DFT results

| compound | symmetry | case | method | strain energy E$_s$ [meV per atom] | mean in-plane stress σ$_∥$ (positive = tensile) [GPa] |
|---|---|---|---|---|---|
| PbSi$_5$N$_8$ | R-3m, rhombohedral | (0001)-plane biaxial strain: +1.5% | r²SCAN | 8.481 | 9.397 |
| wurtzite AlSb | P6$_3$mc, hexagonal | +1% biaxial strain parallel to (11-20), zero out-of-plane strain | GGA-PBEsol | 2.246 | 1.246 |